Computed values

At the HSE06 hybrid DFT level, a-Sn-Zn-O (Sn:Zn = 1:1) containing an H_i defect (remark: a learned potential made the glass; not checked against measurements; the RPA puts such levels lower in energy) shows a SD over sites of the (+1/-1) CTL (hydridic H only at q = -1) of 0.18 eV.

At the HSE06 on r²SCAN geometries level, a Zn atom (bonded to 4 O; 3.86 Å from the defect) at an O vacancy holding one H (charge -1; as H on metal; the missing O was bonded to 2 Ga and 2 Zn; nearest metals Zn at 1.8 Å, Zn at 2.2 Å, Ga at 2.7 Å, Ga at 3.1 Å and Ga at 3.4 Å) in amorphous indium gallium zinc oxide with an atomic ratio of In:Ga:Zn = 1:3:6 (remark: such values missed their lab check; a learned potential made the glass; it may ionize in a larger cell; metals trap two of the electrons, and in HSE06 such forms are almost never as stable as charge +1) shows a ⁶⁷Zn quadrupolar coupling constant C_Q of -28.4 MHz.

According to harmonic transition-state theory on RPBE//rev-vdW-DF2, the splitting of adsorbed MoOCl₄ into adsorbed MoOCl₃ and one Cl adatom on the Si-terminated (112) face of tetragonal MoSi₂ precovered with chlorine at an areal density of 6.5 atoms/nm² (lateral cell area: 1.24 nm²) (remark: the surface itself rearranges; the layer rearranges into a higher form than its reference, and a lower one may exist; an adsorbed state may be short-lived; the saddle has no imaginary mode on a rigid slab; may include a further rebuilding of the surface; may be too fast, as any rise to the separated fragments isn't counted; the reactant is unbound in this method, so this means little) has a 200 °C forward rate constant, log10(k/s⁻¹) of -14.2, a 300 °C forward rate constant, log10(k/s⁻¹) of -9.9 and a 400 °C forward rate constant, log10(k/s⁻¹) of -7.0.

According to r²SCAN on r²SCAN+rVV10 geometries, a C atom (bonded to H and 2 C, and to 2 Ru of the surface) of intact adsorbed CoCp2 on bare (110) face of RuAl (coverage 1.00 × 10¹⁴ cm⁻²) (remark: partly dissociated, with a bond stretched by over 18%; may be in another magnetic state; at best metastable, as a reacted form is lower) has a ground-state Bader charge of C of -0.27 e, a net Bader charge of the core-ionized carbon atom, core-hole charge included of -1.11 e and an adsorbate Bader electron gain in the core-hole state (overstates charge transfer) of 0.91.